GGA-PBEsol gives PdAg3 (Cmmm) a calculated band gap Eg of 0.0 eV.
PBE0+D4 predicts that Na4AgF3Br2 (Immm) (uniaxially strained by +2% along [010]) has a calculated band gap Eg of 3.7 eV.